Calculations on Al$_4$Co$_3$FeMn$_4$ (I4mm) with DFT (r2SCAN) (remark: doubtful: it relaxed to a cell whose proportions differ from the given one's by over 8%) yield a density of electronic states g(E) within roughly 0.4 eV on either side of the Fermi level of 0.646 states/eV per atom, an electron spin polarization in an energy window around E$_F$ of -27.39 %, a Hill-averaged shear modulus G$_H$ of 82.89 GPa, a Hill Young's modulus E$_H$ of 198.4 GPa, a highest phonon frequency at q = 0 for the cell used in the calculation of 382.9 cm-1 and a maximum site-projected spin moment of 3.255 μ_B.
Calculations on a substitutional Hf impurity at the Y site (Hf$_{\mathrm{Y}}$) in ZnRh$_2$Y$_3$Mg$_3$ (P31m) (substitution level 1/9) with r2SCAN+SOC yield a density of electronic states g(E) within roughly 0.4 eV on either side of the Fermi level of 0.630 states/eV per atom.
Calculations on MoPt5Cu4 (P4/mmm) with DFT-PBEsol yield a density of electronic states g(E) within roughly 0.4 eV on either side of the Fermi level of 0.848 states/eV per atom.
Calculations on IrMgP (Pnma) with r2SCAN-L yield a density of electronic states g(E) within roughly 0.4 eV on either side of the Fermi level of 0.329 states/eV per atom.
Calculations on a neutral Ga vacancy (4-fold site) in Sr5InGa5 (P-6m2) (33-atom cell) with HISS yield a density of electronic states g(E) within roughly 0.4 eV on either side of the Fermi level of 0.429 states/eV per atom.
With hybrid DFT (HSE06), we obtain for the neutral Pt self-interstitial (Pt$_{\mathrm{i}}$) in Al$_4$Pt$_4$Sr$_3$ (I$\bar{4}$2m) (33-site supercell) a density of electronic states g(E) within roughly 0.4 eV on either side of the Fermi level of 0.370 states/eV per atom.
With DFT (r2SCAN), we obtain for Ni$_2$SrSi (Pmmn) a density of electronic states g(E) within roughly 0.4 eV on either side of the Fermi level of 0.446 states/eV per atom.
Calculations on a substitutional Bi impurity at the Si site (Bi$_{\mathrm{Si}}$) in Zr$_2$Si (I4/mcm) (substitution level 1/8) with DFT-PBEsol yield a density of electronic states g(E) within roughly 0.4 eV on either side of the Fermi level of 0.575 states/eV per atom.
Calculations on Y4Co4InGa (P4/m) with DFT (r2SCAN) (remark: doubtful: it relaxed to a cell whose proportions differ from the given one's by over 8%) yield a density of electronic states g(E) within roughly 0.4 eV on either side of the Fermi level of 0.771 states/eV per atom, an electron spin polarization in an energy window around E$_F$ of -32.21 %, a Hill-averaged shear modulus G$_H$ of 34.48 GPa, a Hill Young's modulus E$_H$ of 89.29 GPa, a highest phonon frequency at q = 0 for the cell used in the calculation of 243.2 cm-1 and a maximum site-projected spin moment of 1.511 μ_B.
With DFT-PBEsol, we obtain for In$_2$AgSc$_3$ (P$\bar{3}$m1) a density of electronic states g(E) within roughly 0.4 eV on either side of the Fermi level of 0.830 states/eV per atom, a Hill-averaged shear modulus G$_H$ of 28.61 GPa, a Hill Young's modulus E$_H$ of 76.74 GPa, an elastic modulus C$_{11}$ of 142.1 GPa, an elastic modulus C$_{12}$ of 59.69 GPa and an elastic modulus C$_{13}$ of 40.68 GPa.
With DFT (r2SCAN), we obtain for a substitutional Ru impurity at the vanadium site (Ru$_{\mathrm{V}}$) in MAX-phase GaV$_2$C (substitution level 1/16) a density of electronic states g(E) within roughly 0.4 eV on either side of the Fermi level of 0.563 states/eV per atom.
With hybrid DFT (HSE06), we obtain for a substitutional Tl impurity at the In site (Tl$_{\mathrm{In}}$) in In$_2$Zn (Fm$\bar{3}$m) (substitution level 1/16) (remark: doubtful) a density of electronic states g(E) within roughly 0.4 eV on either side of the Fermi level of 0.274 states/eV per atom.